TiNb2Mo3 in Cmmm, #65 (-0.75% equibiaxial strain in (010)) was studied in r2SCAN meta-GGA, where its lattice constant a equals 4.487 Å, its lattice constant b equals 13.73 Å, its lattice constant c equals 3.176 Å, its density equals 8.853 g/cm³, its mean distance to the nearest neighbour equals 2.749 Å and its shortest distance from Mo to its first shell of neighbours equals 2.749 Å.

Gd6UO12 in R-3 was studied in GGA-PBEsol, where its lattice constant a equals 9.999 Å, its lattice constant c equals 9.455 Å, its density equals 8.357 g/cm³ and its mean distance to the nearest neighbour equals 2.182 Å.

Within GGA-PBEsol, KSmO2 in R-3m, #166 is found to have a lattice constant a of 3.532 Å, a lattice constant c of 18.40 Å, a density of 5.549 g/cm³, a mean distance to the nearest neighbour of 2.456 Å, a shortest distance from K to its first shell of neighbours of 2.795 Å and a longest distance from K to its first shell of neighbours of 2.795 Å. In experiments on KSmO2 (R-3m), a = 3.55, c = 18.55 Å (α-NaFeO2 type, X-ray powder diffraction) and the density is 5.43 g/cm³ (α-NaFeO2 type, powder, directly measured, not X-ray density).

TaFeRh6 in P4/mmm, #123 was studied in GGA-PBEsol, where its lattice constant a equals 5.394 Å, its lattice constant c equals 3.803 Å, its density equals 12.82 g/cm³ and its mean distance to the nearest neighbour equals 2.673 Å.

PbSiP2 in P3m1, #156 (-1.5% equibiaxial strain in (0001)) was studied in rev-vdW-DF2, where its lattice constant a equals 3.693 Å, its lattice constant c equals 8.640 Å, its density equals 4.836 g/cm³, its mean distance to the nearest neighbour equals 2.354 Å, its shortest distance from Pb to its first shell of neighbours equals 2.636 Å and its longest distance from Pb to its first shell of neighbours equals 2.636 Å.

hcp Al in P63/mmc (-1.6% uniaxial strain along [0001]) was studied in r2SCAN meta-GGA (remark: doubtful: the k-mesh, or the interpolation on it, may be too coarse), where its lattice constant a equals 2.826 Å, its mean distance to the nearest neighbour equals 2.803 Å, its shortest distance from Al to its first shell of neighbours equals 2.803 Å, its longest distance from Al to its first shell of neighbours equals 2.826 Å and its mean transverse strain equals 0.184 %.

Within HSE06+D3, γ-InSe in R3m, #160 (uniaxial strain ε = +2% along [1-100]) is found to have a lattice constant a of 4.084 Å, a lattice constant c of 25.56 Å, a density of 5.298 g/cm³, a mean distance to the nearest neighbour of 2.643 Å, a shortest distance from Se to its first shell of neighbours of 2.643 Å and a longest distance from Se to its first shell of neighbours of 2.655 Å. Experimentally, unstrained InSe (rhombohedral, R3m) has a = 4 Å (X-ray diffraction) and a density of 5.53 g/cm³.

Zr3Co8In in P3m1, #156 (ferromagnetic configuration) was studied in r2SCAN meta-GGA, where its lattice constant a equals 4.889 Å, its lattice constant c equals 8.082 Å, its density equals 8.534 g/cm³ and its mean distance to the nearest neighbour equals 2.567 Å.

Sr2CaMgCl8 in Cmmm (-1% biaxial strain in the (100) plane) was studied in HSE06 hybrid DFT, where its lattice constant a equals 9.189 Å, its lattice constant b equals 9.085 Å, its lattice constant c equals 8.317 Å, its density equals 2.503 g/cm³, its mean distance to the nearest neighbour equals 2.636 Å and its shortest distance from Cl to its first shell of neighbours equals 2.537 Å.

Within HSE06 hybrid DFT, ordered In0.1Ga0.1Al0.8As0.4P0.6 in Pm, #6 (-0.75% equibiaxial strain in (001)) is found to have a lattice constant a of 6.802 Å, a lattice constant b of 3.922 Å, a lattice constant c of 16.35 Å, a density of 3.406 g/cm³, a mean distance to the nearest neighbour of 2.386 Å and a shortest distance from Al to its first shell of neighbours of 2.349 Å.

Within r2SCAN meta-GGA, BaLaTi2O6 in P4/mmm, #123 is found to have a lattice constant a of 3.974 Å, a lattice constant c of 7.907 Å, a density of 6.222 g/cm³, a mean distance to the nearest neighbour of 2.134 Å, a shortest distance from Ti to its first shell of neighbours of 1.953 Å and a longest distance from Ti to its first shell of neighbours of 2.001 Å.

Within r2SCAN meta-GGA, Cu3Al5 in C2/m, #12 (P = 8 GPa) is found to have a lattice constant a of 11.14 Å, a lattice constant b of 2.711 Å, a lattice constant c of 8.612 Å, a density of 5.154 g/cm³, a mean distance to the nearest neighbour of 2.528 Å and a shortest distance from Cu to its first shell of neighbours of 2.527 Å.

LaAuZn2Si in Imm2, #44 (uniaxial strain ε = -1.2% along [100]) was studied in r2SCAN meta-GGA, where its lattice constant a equals 4.215 Å, its lattice constant b equals 4.297 Å, its lattice constant c equals 10.63 Å, its density equals 8.534 g/cm³, its mean distance to the nearest neighbour equals 2.639 Å and its shortest distance from Au to its first shell of neighbours equals 2.537 Å.

Within HSE06+D3, C6Br6 in P2_1/c, #14 is found to have a lattice constant a of 8.630 Å, a lattice constant b of 4.162 Å, a lattice constant c of 17.30 Å, a density of 3.300 g/cm³, a mean distance to the nearest neighbour of 1.634 Å and a β of the conventional cell of 116.8 °.

Within HSE06 hybrid DFT, hexagonal Y2O3 in P-3m1, #164 (uniaxial strain ε = -3.6% along [1-100]) is found to have a lattice constant a of 3.572 Å, a lattice constant c of 5.890 Å, a density of 5.594 g/cm³, a mean distance to the nearest neighbour of 2.227 Å, a shortest distance from Y to its first shell of neighbours of 2.181 Å and a longest distance from Y to its first shell of neighbours of 2.638 Å. When unstrained Y2O3 (Ia-3) is measured, the density is 5.01 g/cm³ (298 K).

Within r2SCAN meta-GGA, Sc2Pd3Ag in P4mm, #99 (-1% equibiaxial strain in (001)) is found to have a lattice constant a of 3.382 Å, a lattice constant c of 8.997 Å, a density of 8.342 g/cm³, a mean distance to the nearest neighbour of 2.773 Å, a shortest distance from Pd to its first shell of neighbours of 2.718 Å and a longest distance from Pd to its first shell of neighbours of 3.382 Å.

Fe2Sb3 in R-3c, #167 (-1.5% equibiaxial strain in (0001)) was studied in GGA-PBEsol, where its lattice constant a equals 6.265 Å, its lattice constant c equals 16.32 Å, its density equals 8.567 g/cm³, its mean distance to the nearest neighbour equals 2.488 Å, its shortest distance from Fe to its first shell of neighbours equals 2.488 Å and its longest distance from Fe to its first shell of neighbours equals 2.606 Å.

Al6Se5S in P3m1, #156 (P = 0.5 GPa) was studied in HSE06+D3, where its lattice constant a equals 3.692 Å, its lattice constant c equals 24.54 Å, its density equals 3.374 g/cm³, its mean distance to the nearest neighbour equals 2.413 Å, its shortest distance from Al to its first shell of neighbours equals 2.343 Å and its longest distance from Al to its first shell of neighbours equals 2.569 Å.

Within GGA-PBEsol, Ni5Cu7 in P3m1, #156 (-2.4% equibiaxial strain in (0001)) is found to have a lattice constant a of 2.424 Å, a lattice constant c of 24.89 Å, a density of 9.681 g/cm³, a mean distance to the nearest neighbour of 2.424 Å, a shortest distance from Ni to its first shell of neighbours of 2.424 Å and a longest distance from Ni to its first shell of neighbours of 2.502 Å.

Within GGA-PBEsol, Cr4InTe8 in F-43m (spins parallel) is found to have a lattice constant a of 11.25 Å, a density of 6.272 g/cm³ and a mean distance to the nearest neighbour of 2.695 Å.

C4H5N2O3P in P2_1/c, #14 (P = 3 GPa) was studied in r²SCAN+D3(BJ), where its lattice constant a equals 7.394 Å, its lattice constant b equals 10.76 Å, its lattice constant c equals 6.638 Å, its density equals 2.014 g/cm³, its mean distance to the nearest neighbour equals 1.188 Å and its shortest distance from N to its first shell of neighbours equals 1.094 Å.

NbV2P in Cmcm (-2% biaxial strain in the (001) plane) was studied in r2SCAN meta-GGA, where its lattice constant a equals 3.235 Å, its lattice constant b equals 9.041 Å, its lattice constant c equals 7.476 Å, its density equals 6.860 g/cm³, its mean distance to the nearest neighbour equals 2.396 Å and its shortest distance from V to its first shell of neighbours equals 2.352 Å.

MnCr2TiSe6 in R3, #146 was studied in r2SCAN meta-GGA, where its lattice constant a equals 6.400 Å, its lattice constant c equals 17.48 Å, its density equals 5.468 g/cm³ and its mean distance to the nearest neighbour equals 2.540 Å.

ordered Sn0.5Ge0.5Pb2 in Cm, #8 (uniaxial strain ε = -3% along [010]) was studied in r2SCAN meta-GGA, where its lattice constant a equals 15.76 Å, its lattice constant b equals 4.559 Å, its lattice constant c equals 6.852 Å, its density equals 7.642 g/cm³, its mean distance to the nearest neighbour equals 2.778 Å and its shortest distance from Sn to its first shell of neighbours equals 2.655 Å.